With DFT-HSE06, we obtain for C-on-N substitution close to the interface of a pseudomorphic Al0.25Ga0.75N layer on GaN(0001) (3.6 Å into the Al0.25Ga0.75N from interface 1, the Ga face, (0001), of GaN against Al0.25Ga0.75N) (remark: one site in one model; shallow levels aren't counted) a thermodynamically stable charge state for E_F at the GaN valence band maximum of 1 e and an equilibrium charge state with E_F at the conduction band edge of GaN of -1 e.

With TASK, we obtain for C on N's site near the interface of Si3N4 on the polar faces of GaN (3.9 Å into the GaN from interface 1, the Ga face, (0001), of GaN against Si3N4) (remark: one site in one model; shallow levels aren't counted) a thermodynamically stable charge state for E_F at the GaN valence band maximum of 0.00 e and an equilibrium charge state with E_F at the conduction band edge of GaN of -1 e.

With HISS, we obtain for Mg replacing Ga near the interface between an Al2O3 overlayer and GaN(0001) (3.5 Å from the Al2O3/Ga-face GaN(0001) interface (interface 1), on the GaN side) (remark: one site in one model; shallow levels aren't counted) a thermodynamically stable charge state for E_F at the GaN valence band maximum of 1 e and an equilibrium charge state with E_F at the conduction band edge of GaN of -1 e.

With DFT-r2SCAN, we obtain for an interstitial H atom near the interface of Al2SiO5 with GaN(0001) (2.8 Å from interface 2 into the amorphous Al2SiO5 layer, N-polar GaN(000-1) in contact with a-Al2SiO5, +1 charge state bonded to 1 O, -1 charge state bonded to 1 Al) (remark: one site in one model; shallow levels aren't counted; its depth differs with its charge) a thermodynamically stable charge state for E_F at the GaN valence band maximum of 1 e and an equilibrium charge state with E_F at the conduction band edge of GaN of -1 e.

Calculations on an N vacancy with added 2 H near the interface of SiO2 on the polar faces of GaN (1.3 Å into the GaN from interface 1, the Ga face, (0001), of GaN against SiO2) with DFT-HSE06 (remark: one site in one model; shallow levels aren't counted; the passivant doesn't stay bonded at the defect; the defect moves or rebonds away from this site; includes a wider rearrangement of the stack; its depth differs with its charge) yield a thermodynamically stable charge state for E_F at the GaN valence band maximum of 5 e and an equilibrium charge state with E_F at the conduction band edge of GaN of -1 e.